Crystal  Symmetry  Case  Theory  Remark  Result
Pr2CuGa3  P3m1  -  r2SCAN  -  G-modulus 28 GPa; Young modulus 74 GPa
Mn2Sc2O7  Fd-3m  (331) surface  r2SCAN  may be polar  surface formation energy 1.62 J m-2
Bi15PtV16O64  I-4m2  -  r2SCAN  -  average volume per atom 14.2 Å³ per atom
LiTi4O8  Cm  -  r2SCAN  -  bulk modulus K 187 GPa